Q: What does PBEsol ΔSCF on r2SCAN+rVV10 geometries give for a surface Zn atom (bonded to 3 O, and to F of the adsorbate; 1.7 Å below the adsorbate-free surface's top heavy atom) beside intact adsorbed SiF4 on pristine surface of amorphous InGaZnO₄ (coverage 0.86 per nm²) (remark: its lab check passed, but had no case like this; one small patch, and a learned potential made the glass; its calibration, in a metal, may not carry over)?
A: The core-level Zn 2p3/2 binding energy (from the vacuum level of the adsorbate-free surface, calibrated to one measured line) is 1027.79 eV.